DFT results

ZrRu2Si (Fm-3m), -2% uniaxial strain along [001] | GW (G₀W₀@r2SCAN) | computed smallest direct gap: 0.756 eV
Cu2HgSiSe4 (I-42m) | PET-MAD-S 1.6 (machine-learned potential) | bulk modulus: 63 GPa